formula & symmetry & system & theory & result \\
\hline
tetragonal Y$_2$Te$_3$ & P$\bar{4}$m2 & - & r2SCAN with spin-orbit coupling & band gap by r2SCAN with spin-orbit coupling 0.00 eV \\
tetragonal SrIr$_2$Sb$_2$ & P4/nmm & (201) surface & r2SCAN & work function 3.5 eV \\
Hf2Nb5Tc & P4/mmm & - & r2SCAN & magnetic moment 0.0 μB/atom \\
trigonal Re$_3$Ru$_2$OsB$_9$ & P3m1 & - & r2SCAN & formation energy -0.4 eV/atom \\